crystal & space group & system & functional & remark & result \\
\hline
3C-SiC & F-43m & Fe on C's site, neutral, Fe relaxed off the site, like an interstitial beside a vacancy, 1e20 defects/cm³ & HSE06 (partly with r2SCAN force constants) + T-matrix and Boltzmann transport & the same calculation in r2SCAN missed its lab check; may not be converged in the phonon mesh; from a small supercell, whose images affect the defect strongly & lattice thermal conductivity at 300 K (with only the defect's mass change) 286 W/(m K); lattice thermal conductivity at 300 K (with only the defect's force-constant change) 223 W/(m K) \\
gaseous CoF(CO)2 & - & name: dicarbonylfluorocobalt & ωB97M-V without VV10//ωB97X-D3(BJ) & - & dipole moment 3.86 D \\
amorphous In-Ga-Zn oxide (In:Ga:Zn = 1:4:1) & - & O atom (bonded to 2 In and 1 Ga; 3.32 Å from the defect) at interstitial H (charge -1; as a hydroxyl; nearest metals Ga at 2.4 Å, In at 2.4 Å, Ga at 2.6 Å, Ga at 2.7 Å and Ga at 3.3 Å) & r2SCAN & not checked against measurements; a learned potential made the glass; metals trap two of the electrons, and in HSE06 such forms are almost never as stable as charge +1; includes a lasting rearrangement of the glass; without the cell's charged background, about 0.2 eV higher per unit of positive charge; with the core hole its sign may differ & initial-state O 1s binding-energy shift (relative to its element's mean in the defect-free film) -0.44 eV; initial-state O 1s binding-energy shift (relative to the same atom without the defect) 0.08 eV \\
decomposition CH3CNCH3* → CH3NCCH2* + H* over Si-terminated IrSi(011), indexed with b < a < c & - & - & rev-vdW-DF2 & this method missed its lab check & activation barrier from the adsorbed reactant 1.14 eV \\
gas-phase DEA channel Mn(OH)2 + e⁻ → Mn(OH)⁻ + OH & - & - & r2SCAN-D4//ωB97X-D3(BJ) & not checked against measurements & thermochemical threshold energy at 0 K 3.53 eV \\
the gas-phase dissociation CrO2HEt⁺ (rearranged) → CrO2Et + H⁺ & - & - & ωB97M-V//ωB97X-D3(BJ) & not checked against measurements; unsure, as CCSD(T) disagrees; the double hybrid and the other functionals disagree & dissociation energy at 0 K 8.80 eV \\
non-crystalline Ta2O5 with 4.7 surface OH groups per square nanometer & - & reaction C5H7O2* + H2O → Hacac + OH* at a full inhibitor layer of acetylacetone (enol) (bound by Hacac + OH* → C5H7O2* + H2O; 3.1 per nm²), 1.27 nm² slab cell, gas phase at 10 Pa & transition-state theory on HSE06-D3(BJ)//r2SCAN+rVV10 & r2SCAN+rVV10 missed its lab check on layers' densities and losses; one patch of a glass that a learned potential made; the loss may only thin the layer; the slab has a lower form; the top comes before the co-reactant splits; with estimated vibrations & log10 of the net rate per site in s⁻¹, ignoring competing reactions (150 °C) -3.7; log10 of the net rate per site in s⁻¹, ignoring competing reactions (250 °C) -1.5; log10 of the net rate per site in s⁻¹, ignoring competing reactions (350 °C) -0.1; log10 of the net rate per site in s⁻¹, ignoring competing reactions (450 °C) 0.6 \\
Ga on As's site near the interface of pseudomorphic Al0.25Ga0.75As on GaAs(001) & - & 4.9 Å into the Al0.25Ga0.75As from interface 1, at a site bonded to 1 Al + 3 Ga, Fermi level at the VBM of GaAs, against α-Ga and grey As & HSE06 & one site in one model; not converged with the cell's size; a hybrid's energy for a metal is a doubtful reference; not checked against measurements & formation energy (charge +2) 3.12 eV \\
Al2O3 (aluminium oxide) & R-3c, no. 167 & corundum structure, (11-20)[1-100] shear, all other stress components relaxed & RPBE & past the first instability in r2SCAN & true shear stress (at 17.5% shear strain) 15.4 GPa; true shear stress (at 21% shear strain) 13.8 GPa \\
PbS (lead sulphide) & Fm-3m, no. 225 & cleavage fracture on (100) planes, lead and sulfur in the top layer of each fracture surface, split between planes spaced 2.99 Å apart & r2SCAN & on a k-mesh that may miss the band edges & calculated band gap (at a rigid opening of 1.4 Å) 1.12 eV; calculated band gap (at a rigid opening of 1.9 Å) 1.17 eV; calculated band gap (at a rigid opening of 2.6 Å) 1.26 eV; calculated band gap (at a rigid opening of 3.6 Å) 1.25 eV \\
water-solvated [Ca(C6H4O2)(H2O)6] complex & - & capped octahedral, singlet, ligand bound by 1 phenolic O; ligand, in any protonation state: catecholate & ωB97M-V/SMD//B3LYP-D4 with 12 explicit outer waters & - & total intrinsic atomic orbital charge on the outer waters -0.02 e \\
polar orthorhombic (Pca21) ZrO2 with Y on 6.25% of the cation sites and compensating vacancies on 1.56% of the O sites & - & (001) film at +2% biaxial strain, one quasi-random Zr30Y2O63 cell & r2SCAN & not checked against measurements & lattice constant a 5.401 Å; lattice constant b 5.189 Å; lattice constant c 5.069 Å \\
APB with fault vector 1/2[1 -1 1] lying on (3 1 0) in ScAl of the CsCl type & - & - & r2SCAN + Landauer transport & this method missed its lab check on pure metals' clean boundaries; without spin, though a magnetic state lies lower & specific resistance 2.73 fΩ m²; mean electron reflection probability 51.0 %; Landauer conductance per area 0.1869 ×10¹⁵ S/m² \\
bare Ge(001)-2×1 surface & - & reaction SiHCl3(g) → SiCl3* + H* (dissociative adsorption) at the two atoms of one dimer (bare Ge and bare Ge), lateral cell area of 2.56 nm² & transition-state theory on r2SCAN+rVV10 & this method missed its lab check on barriers & log10 of the rate of crossing the barrier in s⁻¹ (from the gas at 1 Torr, per free site, 300 °C) -0.2; log10 of the rate of crossing the barrier in s⁻¹ (from the gas at 1 Torr, per free site, 400 °C) 0.0; log10 of the rate of crossing the barrier in s⁻¹ (from the gas at 1 Torr, per free site, 500 °C) 0.2; log10 of the rate constant of crossing the barrier in s⁻¹ (from the adsorbed state, 300 °C) 7.2; log10 of the rate constant of crossing the barrier in s⁻¹ (from the adsorbed state, 400 °C) 7.9; log10 of the rate constant of crossing the barrier in s⁻¹ (from the adsorbed state, 500 °C) 8.5 \\
clean Mo(110) surface & - & reaction MoCl5 → MoCl4* + Cl* at a full inhibitor layer of methanethiol (bound by MeSH → CH3S* + ½ H2; 7.8 per nm²), 1.54 nm² slab cell, gas phase at 10 Pa & transition-state theory on r2SCAN+rVV10 & not checked against measurements; an unconfirmed saddle; each molecule is taken to wait as the bound ion; the adsorbed precursor is ionized, so this holds only at about one per cell; with estimated vibrations & log10 of the prefactor of the reaction from the adsorbed state in s⁻¹ (400 °C) 12.0; log10 of the rate constant of the reaction from the adsorbed state in s⁻¹ (400 °C) 1.9 \\
isolated neutral Sb–Ba diatomic system & - & zero of energy at infinitely separated atoms, lowest electronic state obtained & scalar-relativistic LDA & not checked against measurements & interaction energy (2.4 Å apart) -0.872 eV; interaction energy (2.6 Å apart) -1.872 eV \\